Computed values

DFT (r2SCAN) gives cubic Laves phase TaBe2 a density of 9.59 g/cm³, an energy above competing phases of 31 meV/atom, a cohesive energy of 5.40 eV/atom and a states at Fermi level of 0.41 per eV per atom. As measured, it has a density of 9.577 g/cm³ (X-ray density). r²SCAN+rVV10 gives the (0 1 1) face of lanthanum lutetium selenide LaLuSe3 (space group Cmcm) an ionization potential of 5.93 eV. DFT (r2SCAN) predicts that the (110) surface of Tl2Ir2O7 (space group Fd-3m) has a surface energy of 1.38 J/m². DFT (r2SCAN) gives the (102) surface of ThP2 (space group Pnma) an adsorption energy of whole N2 in r2SCAN of -0.30 eV. hybrid DFT (HSE06) predicts that BaPb(BO3)2 (space group R-3) has an energy of formation of -2.19 eV per atom. hybrid DFT (HSE06) gives Bi6O5F8 (space group P21/c) a calculated band gap of 4.35 eV. DFT (r2SCAN) predicts that indium(I) tetrafluoroborate (space group Pnma) has a shear modulus of 5 GPa and a Young's modulus of 13 GPa. DFT (r2SCAN) gives the palladium nitride Pd16N (space group Im-3m) (non-spin-polarized) a calculated band gap of 0.00 eV. the study of adsorption in HSE06 (starting from r²SCAN's structures) predicts that a (0 1 0)-oriented ordered In0.5Ga1.5O3 surface (space group P-1) has an adsorption energy of OH by HSE06 of 2.45 eV. rev-vdW-DF2 gives the calcium indium sulfide Ca2In2S5 (space group P-3m1) a density of 3.45 g/cm³ and an energy above competing phases of 31 meV/atom. r²SCAN+rVV10 gives a (3 3 1)-oriented ordered Hf0.5Zr0.5Tc surface (space group Fm-3m) a work function of 4.12 eV. hybrid DFT (HSE06) gives the lead magnesium oxide Pb2MgO5 (space group Cmcm) a volume of 14.3 Å³ per atom.